Computed values

ZrPdAgAu (Pmn21), (010) surface | r2SCAN (remark: on (010), nearest to Au) | r2SCAN dissociative adsorption energy of H₂ (adjacent fragments): -0.42 eV